DFT results

1. hexagonal ScAl2 in #191: DFT (r2SCAN) density of states within about 0.2 eV of the Fermi energy 0.366 states/eV per atom, avg. Fermi velocity v_F 5.843 10⁵ m/s
2. tetragonal HfZr2Cu in #123, +1.6% biaxial strain parallel to (001): r2SCAN+SOC density of states within about 0.2 eV of the Fermi energy 0.859 states/eV per atom, avg. Fermi velocity v_F 2.747 10⁵ m/s, E_strained − E_unstrained 4.621 meV/atom, average in-plane stress (tensile positive) 2.000 GPa
3. beta-ZrSi in Cmcm: LAK density of states within about 0.2 eV of the Fermi energy 0.262 states/eV per atom, avg. Fermi velocity v_F 5.161 10⁵ m/s
4. rhombohedral Mg2Pt3Si in #166: SG4 density of states within about 0.2 eV of the Fermi energy 0.258 states/eV per atom
5. rhombohedral AgIn2 in #166: DFT (LDA) density of states within about 0.2 eV of the Fermi energy 0.383 states/eV per atom, avg. Fermi velocity v_F 11.53 10⁵ m/s
6. trigonal InGa2AsSb2 in #156, ε_biax = -3.6% in the (0001) plane, all other strains zero: MS2 density of states within about 0.2 eV of the Fermi energy 0.078 states/eV per atom
7. cubic Ti2RuCu in #225: WC density of states within about 0.2 eV of the Fermi energy 0.811 states/eV per atom, avg. Fermi velocity v_F 3.114 10⁵ m/s
8. tetragonal ZrNi6Al in #123, at a pressure of 16 GPa: HISS density of states within about 0.2 eV of the Fermi energy 0.357 states/eV per atom